Computed values

formula & symmetry & theory & result \\
\hline
Ag3Zr3S8 (silver zirconium sulfide) & R-3m, #166 & DFT-r2SCAN & silver 4d density of states at the Fermi energy per eV per silver atom 0.39; zirconium 4d density of states at the Fermi energy per eV per zirconium atom 0.13; sulfur 3p density of states at the Fermi energy per eV per sulfur atom 0.42 \\
Mg-Hf-Zr-Ir compound MgHf2ZrIr4 & R-3m, #166 & DFT-r2SCAN & DOS at EF 0.67 per eV per atom \\